At the GGA-PBEsol level, an As substitutional on Si in WSi in P4/nmm (site fraction 1/16) shows a density of states within about 0.4 eV of the Fermi level of 0.288 states/eV per atom. According to GGA-PBEsol, a Ti substitutional on Ta in Ta2VRh in P4_2/mmc (site fraction 1/16) has a density of states within about 0.4 eV of the Fermi level of 0.852 states/eV per atom.